Simulation summary

heavily phosphorus-doped In₂O₃ (Ia-3) with 6.25% indium-site substitution (1.9×10²¹ cm⁻³) (ordered neutral dopants, site CN = 6 (O neighbors), undoped-host lattice (r2SCAN), site sym. 2, w/o SOC) was studied in HSE06 on r2SCAN geometries (remark: not checked against measurements; the host is distorted throughout the cell; its carriers just fill a band of the ordered array, and might be free in a random alloy), where its calculated center of gravity of the in-gap impurity band relative to the valence-band maximum equals 0.25 eV, its calculated E_bottom(in-gap impurity band) − EV equals 0.09 eV, its calculated upper edge of the in-gap impurity band relative to the VBM equals 0.47 eV, its degree of filling of the impurity band in the forbidden gap equals 100 %, its percentage phosphorus character of the dopant-induced band in the gap equals 0.0 % and its weight of the in-gap impurity band on the neighbors of P equals 41 %.